Simulation summary

Within WC, HfPdAu6 (C2) is found to have a mean density of states in a window of roughly ±0.4 eV centred on E_F of 0.406 states/eV per atom.

Ti2Co2SiGe (Pmc21) (Pmc21 order with 25% unlike pairs) was studied in HSE06, where its mean density of states in a window of roughly ±0.4 eV centred on E_F equals 0.503 states/eV per atom.

Within r2SCAN, Cr4ZrSe8 (P-3m1) is found to have a mean density of states in a window of roughly ±0.4 eV centred on E_F of 0.301 states/eV per atom, a spin polarization P close to the Fermi level of 55.26 % and a largest atomic spin magnetic moment of 2.808 μB.

Within LDA, Ti2Pt8Zn3InGa2 (I4/mmm) is found to have a mean density of states in a window of roughly ±0.4 eV centred on E_F of 0.432 states/eV per atom.

Within PBEsol, Zr3NbO8 (Pmm2) is found to have a mean density of states in a window of roughly ±0.4 eV centred on E_F of 0.345 states/eV per atom.

Within r2SCAN, MoAl5 (P6_322) is found to have a mean density of states in a window of roughly ±0.4 eV centred on E_F of 0.175 states/eV per atom and an E − E(P321) of -6.19 meV/atom.

GaBi4Se7 (P-3m1) was studied in rVV10, where its mean density of states in a window of roughly ±0.4 eV centred on E_F equals 0.243 states/eV per atom.

Within AM05, P9Se4S2 (P-1) (same cell size and shape as As9Se4S2) is found to have a mean density of states in a window of roughly ±0.4 eV centred on E_F of 0.377 states/eV per atom.

Within PBEsol, NbMoSiC3 (P3m1) is found to have a mean density of states in a window of roughly ±0.4 eV centred on E_F of 0.360 states/eV per atom.

PtO (P42/m) was studied in r2SCAN, where its mean density of states in a window of roughly ±0.4 eV centred on E_F equals 0.329 states/eV per atom.

Within r2SCAN, VNiAs (Pnma) (+2% uniaxial strain along [100]) is found to have a mean density of states in a window of roughly ±0.4 eV centred on E_F of 0.612 states/eV per atom, a strain-induced change in total energy of 2.457 meV/atom and a uniaxial stress (tension positive) of 3.155 GPa.

TaW3S5Te3 (P3m1) ((0001) in-plane biaxial strain of -0.75%) was studied in rMS-RPBEl, where its mean density of states in a window of roughly ±0.4 eV centred on E_F equals 0.229 states/eV per atom.

Fe4CoNi15 (P4/mmm) (under 3 GPa) was studied in PBEsol, where its mean density of states in a window of roughly ±0.4 eV centred on E_F equals 0.983 states/eV per atom, its spin polarization P close to the Fermi level equals -63.71 % and its largest atomic spin magnetic moment equals 2.853 μB.

Within PBEsol, Y4Ir7Pb6 (Im-3m) (uniaxial [001] strain of +0.5%) is found to have a mean density of states in a window of roughly ±0.4 eV centred on E_F of 0.410 states/eV per atom, a strain-induced change in total energy of 0.307 meV/atom and a uniaxial stress (tension positive) of 0.961 GPa.

C14H4Te12 (P-1) (under 4.5 GPa) was studied in r2SCAN+D3(BJ), where its mean density of states in a window of roughly ±0.4 eV centred on E_F equals 0.102 states/eV per atom.

Within PBEsol, PdPtB (P2/m) is found to have a mean density of states in a window of roughly ±0.4 eV centred on E_F of 0.270 states/eV per atom and a ΔE vs. Pmn21 order of -10.30 meV/atom.

Nb6Co7 mu phase (under uniaxial strain of +2% in the [0001] direction, other dimensions fixed) was studied in PBEsol, where its mean density of states in a window of roughly ±0.4 eV centred on E_F equals 1.327 states/eV per atom, its strain-induced change in total energy equals 6.034 meV/atom and its uniaxial stress (tension positive) equals 7.584 GPa.

Within AM05, MoPd2 (Fmmm) (same cell size and shape as CrPd2) is found to have a mean density of states in a window of roughly ±0.4 eV centred on E_F of 0.709 states/eV per atom.

Within PBEsol, ScMn3Pd12 (P4/mmm) is found to have a mean density of states in a window of roughly ±0.4 eV centred on E_F of 0.914 states/eV per atom, a spin polarization P close to the Fermi level of 9.47 % and a largest atomic spin magnetic moment of 3.824 μB.

Ta6NbMo5 (Immm) was studied in HSEsol, where its mean density of states in a window of roughly ±0.4 eV centred on E_F equals 0.706 states/eV per atom.

Within PBEsol, U4Te3O4 (I4/mmm) (+1.5% uniaxial strain along [001]) (remark: doubtful) is found to have a mean density of states in a window of roughly ±0.4 eV centred on E_F of 1.768 states/eV per atom and a spin polarization P close to the Fermi level of 93.65 %.

ordered CrZr0.5Ti0.5N2 (C2/m) (parallel spin configuration) was studied in r2SCAN, where its mean density of states in a window of roughly ±0.4 eV centred on E_F equals 0.251 states/eV per atom, its spin polarization P close to the Fermi level equals -61.88 % and its largest atomic spin magnetic moment equals 2.562 μB.

Pt2Al (Pnma) (+1.5% biaxial strain in the (100) plane) was studied in HSE06, where its mean density of states in a window of roughly ±0.4 eV centred on E_F equals 0.268 states/eV per atom.

Within HSE12s, NbRu5CoAl5 (I-4m2) (under 9 GPa) is found to have a mean density of states in a window of roughly ±0.4 eV centred on E_F of 0.307 states/eV per atom.